Simulation summary

| Formula | Space group | Case | Functional | Remark | Result |
|---|---|---|---|---|---|
| Ta solute at the (10-13)[1-210] symmetrical tilt grain boundary in hcp Ru | - | one solute per 0.67 nm² of boundary area | GGA-PBEsol | only its sign in r2SCAN was checked against measurements | Rice-Wang change in cleavage work per impurity atom (negative when embrittling), impurity left in place on cleavage 0.29 eV |
| polar orthorhombic (Pca21) Hf0.5Zr0.5O2 with Ca on 3.12% of the cation sites and compensating vacancies on 1.56% of the O sites | - | (001) film at +2% biaxial strain, one quasi-random Zr16Hf15CaO63 cell, uniform polarization reversal through the tetragonal structure | r²SCAN+rVV10 | this method missed its lab check; the tetragonal structure is no minimum here, so the path may pass by others; real films switch at far lower fields | homogeneous-switching coercive field from the path's steepest slope, forward 10.0 MV/cm; intrinsic coercive field from max. dE/dP along the path, backward switching 8.2 MV/cm |
| ethylenediamine-assisted hydrolysis of the Si–O bond in Si(OSiH3)2F-OSiH3 (SiO2 cluster model) in aqueous solution | - | associative attack at 1 molar etchant, with 3 more water molecules included explicitly | ωB97M-V/SMD//B3LYP-D4 | this method missed its lab check | ΔE_el(separated reactants → product complex) -61.9 kJ/mol |
| vacant O site with H introduced at the defect near the boundary between HfO2 and (001)-oriented Si | - | 0.3 Å into the amorphous HfO2 from interface 1, the upper (001) face of Si against HfO2 | r²SCAN | one site in one model; a metastable level in HSE06; the passivant doesn't stay bonded at the defect; the defect moves or rebonds away from this site; its depth differs with its charge; the same calculation in HSE06 missed its lab check | +2/+1 trap level above the silicon valence band edge 0.15 eV |
| amorphous phase of In-Ga-Zn-O with 3:1:1 cation stoichiometry | - | In atom (neighbours O at 2.10, 2.12, 2.13, 2.20 and 2.23 Å; nearest metal Zn at 2.87 Å; 2.47 Å from the defect) at interstitial H (charge +1; as a hydroxyl; nearest metals In at 2.5 Å, Zn at 2.6 Å, In at 2.8 Å, In at 2.8 Å and Zn at 2.8 Å) | r²SCAN | not checked against measurements; a learned potential made the glass; includes a lasting rearrangement of the glass; without the cell's charged background, about 0.2 eV higher per unit of positive charge; with the core hole its sign may differ | ΔE_B(In 1s, initial state) with respect to the pristine-film In average 0.31 eV; In 1s binding energy shift in the initial-state approximation, relative to the same atom without the defect 0.23 eV |
| reactant complex of the gas-phase reaction HfCpCl3 + Si(NH2)(OSiH3)3 → Hf(NHSi(OSiH3)3)Cl3 + CpH | - | singlet; second reactant: a molecular model of an amino group on oxide; surface modeled: silicon oxynitride | ωB97X-D3(BJ) | - | entropy minus the summed entropies of the isolated reactants, all at 1 bar and 298 K -269.5 J/(mol K); length of the extra hafnium-oxygen bond connecting the two reaction partners 2.37 Å; Mayer bond order (MBO) of the additional Hf–O bond linking the reactants 0.24; q_Hirshfeld (first reactant fragment) -0.15 e |
| 2H-WS2 (P63/mmc) containing 2.3×10²¹ cm⁻³ substitutional As_S defects (6.25% of S sites) | - | layered bulk crystal, periodic neutral dopants, pristine r2SCAN+rVV10 cell, no SOC | LAK on r²SCAN+rVV10 geometries | not checked against measurements | E_V(doped) − E_V(undoped) with the host cores aligned 0.221 eV; Bloch spectral weight of the VB edge 93 %; As character at the top of the valence band 5.8 %; E_C(doped) − E_C(undoped) with the host cores aligned 0.056 eV; spectral weight retained by the conduction band edge 93 %; projection of the CBM state onto As 0.7 % |
| Br/Si(100)-(2×1) (two Br per dimer, one on each atom) | - | one impact of a neutral 15 eV Ar atom, incident along the normal, aimed at a point 0.1 Å from the middle of the widest gap between the top atoms, on a line that passes 1.90 Å from Si 1.2 Å below the top and 0.15 Å from Si 2.5 Å below the top, slab at 0 K, depths below the host's highest atom, negative above it | r²SCAN molecular dynamics | one trajectory, not a mean | nearest-neighbor distance of the projectile at t = 661.5 fs 3.26 Å |
| tetragonal Ge1 Si3 | P-4m2 | Ru interstitial defect, chemically ordered alloy | HSE | - | r_min(Ru–Si), charge state q = +1 2.43 Å |
| gaseous pyrrolidine⁺ | - | doublet, cation of: pyrrolidine | ωB97X-D3(BJ) | - | ZPVE 3.505 eV |
| reaction RhO(Cp)* → RhO* + (Cp)* on Rh(111) | - | - | r²SCAN+rVV10//rev-vdW-DF2 | the same calculation in rev-vdW-DF2 missed its lab check; DFT didn't follow the whole path; the slab's lower magnetic state isn't used | reaction barrier measured from the adsorbed reactant 0.89 eV |
| *(CH3)3CNH → *(CH3)3CN + *H on Al3Ta(110) (Al-terminated) | - | - | r²SCAN+rVV10//rev-vdW-DF2 | the same calculation in rev-vdW-DF2 missed its lab check | reaction barrier measured from the adsorbed reactant 1.31 eV |
| gas-phase reaction Zr(NMe2)3(iPr-amd) → Zr(NMe2)3 + iPr-amd | - | iPr-amd: N,N'-diisopropylacetamidinato | a collision-limit estimate on PBE0-D3(BJ) | not checked against measurements | log10 of the upper limit to the high-pressure-limit rate constant (s⁻¹) at 200 °C -27.1; log10 of the upper limit to the high-pressure-limit rate constant (s⁻¹) at 300 °C -18.7; log10 of the upper limit to the high-pressure-limit rate constant (s⁻¹) at 400 °C -12.8 |
| polar o-Hf0.5Zr0.5O2 with 12.5% of the cations replaced by Er and 3.12% of the O sites left vacant as compensation | - | fully relaxed at zero stress, one Hf14Zr14Er4O62 special quasirandom structure, uniform switching path that exchanges the polar and spacer layers | r²SCAN+rVV10 | not checked against measurements | ΔE_sw (switching barrier) 40.0 meV per formula unit; relative energy of the reversed state (initial state = 0, dopants not redistributed) 39.1 meV per formula unit; spontaneous polarization P_s (half the switched charge along c) 40.5 μC cm⁻² |
| low-density a-InGaZnO4 model with ρ = 4.75 g·cm⁻³ | - | Ga atom (bonded to 4 O at 1.82 to 1.91 Å), undefected host, quenched structure no. 6 | HSE06 on r²SCAN geometries | such values missed their lab check; a learned potential made the glass | NQCC C_Q for Ga-71 17.4 MHz |
| (100)-oriented Si0.5Ge0.5 with a 2×1 surface whose dimer atoms each carry one H | - | etch step (*Ge)2(*GeH)SiH + F2(g) → (*Ge)(*GeH)SiHF + *GeF (F2 breaking the Si-Ge back bond), at the Si atom initially bonded to one H (1.49 Å) and three Ge (2.38, 2.39, 2.45 Å), 2.39 Å bond cleaved, 1.22 nm² surface cell | r²SCAN+rVV10 | its k-points omit Γ, so the gap may be too wide; one random arrangement of the alloy | energy of the highest occupied state of the initial slab, referenced to vacuum -5.06 eV; vacuum-aligned LUMO level of the starting slab -3.38 eV; highest occupied energy level of the slab relative to vacuum after the reaction step and removal of any gaseous product -5.39 eV; lowest unoccupied energy level of the slab relative to vacuum after the reaction step and removal of any gaseous product -3.63 eV |
| dissociative electron attachment to gas-phase InCl(NH3) giving In(NH3)⁻ (a weakly bound complex of fragments) + Cl | - | - | CCSD(T)//ωB97X-D3(BJ) | not checked against measurements | minimum energy thermochemically required for the reaction at 0 K 4.34 eV |
| OH-terminated α-cristobalite SiO2(101) bearing 4.9 single Si–OH groups per square nanometer | - | C atom (bonded to H, 2 C and Y; one of 12 alike) of intact adsorbed Y(MeCp)3, surface concentration Γ = 0.61 nm⁻² | PBEsol ΔSCF on r²SCAN+rVV10 geometries | its lab check passed, but had no case like this | C 1s binding energy (referenced to the vacuum level of the adsorbate-free surface, calibrated to one measured line) 289.04 eV |
| polar o-ZrO2 with 3.12% of the cations replaced by Mg and 1.56% of the O sites left vacant as compensation | - | coherent with the (111) plane of the polar phase at -3% biaxial strain, in its own most stable orientation, one SQS supercell (Zr31MgO63) | DFT-LDA | not checked against measurements | ΔE relative to the polar Pca2_1 film -0.1 meV per formula unit |
| CHNH2/t-WSi2(112) (Si-terminated) | - | - | rev-vdW-DF2 | the surface itself rearranges | nearest surface Si distance from adsorbate C 1.96 Å; r(C–H) within the adsorbate 1.10 Å; r(C–N) within the adsorbate 1.42 Å; r(N–H) within the adsorbate 1.02 Å |
| nitrogen vacancy near the Al2O3/GaN(0001) interface | - | 6.2 Å into the GaN from interface 2, the N face, (000-1), of GaN against Al2O3, total charge +1, reaction: the N vacancy + H2 → 2 H on its cations | r²SCAN + transition-state theory with a kT/h prefactor | one path at one site in one model; not checked against measurements | log10(k_reverse [s⁻¹]) at 125 °C, incl. ZPE -12.6; log10(k_reverse [s⁻¹]) at 400 °C, incl. ZPE -1.9 |
| AlN(10-10) fully covered with Al–NH2 and N–H groups (one adsorbate per top-layer Al or N) | - | band of the N-H stretch of hydrogen-bonded NH bonded to three Al (one mode per cell) at the reacting site after the step N-H* + Hf(NEtMe)4 → N-Hf(NEtMe)3* + HNEtMe, A_cell = 0.9 nm² | r²SCAN+rVV10 | the product may have lower forms | d_avg of the bonds involved in the stretching mode 1.034 Å; H···N hydrogen-bond length 2.10 Å |
| reaction BBr3(g) + Si2H6(g) → BBr2SiH3(g) + SiH3Br(g) | - | - | transition-state theory with Eckart tunneling on CCSD(T)//ωB97X-D3(BJ) | not checked against measurements; its basis overbinds saddles with such heavy atoms, so the barrier is probably too low | log10 k at 100 °C (high-pressure limit, k in cm³ molecule⁻¹ s⁻¹) -35.4; log10 k at 200 °C (high-pressure limit, k in cm³ molecule⁻¹ s⁻¹) -31.1; log10 k at 300 °C (high-pressure limit, k in cm³ molecule⁻¹ s⁻¹) -28.2; log10 k at 400 °C (high-pressure limit, k in cm³ molecule⁻¹ s⁻¹) -26.2 |
| amorphous phase of In-Ga-Zn-O with 4:1:1 cation stoichiometry | - | O atom (neighbours Ga at 1.87 Å (which has 3 O), Zn at 2.00 Å (4 O), Ga at 2.03 Å (5 O), In at 2.25 Å (5 O); 2.85 Å from the defect) at an O vacancy (charge +1; the missing O was bonded to 1 In, 1 Ga and 2 Zn; nearest metals Ga at 1.8 Å, In at 2.3 Å, Zn at 2.3 Å, Zn at 2.5 Å and Zn at 3.4 Å) | r²SCAN | not checked against measurements; a learned potential made the glass; it may ionize in a larger cell; this form is never the stable one in HSE06 | isotropic component of the ¹⁷O hyperfine tensor -46.4 MHz; principal ¹⁷O hyperfine coupling constant of smallest magnitude -36.4 MHz; intermediate-magnitude ¹⁷O A-tensor principal component -36.6 MHz; largest-magnitude ¹⁷O A-tensor principal component -66.1 MHz |